Simulation summary

[hybrid DFT (HSE06)] GaO7Si2Y [C2, monoclinic] (remark: doubtful: it includes the strain energy of another functional's geometry): energy of mixing ΔE_mix (reference states: Y2Si2O7 and Ga2Si2O7, both in space group C2/m) = 13.65 meV per atom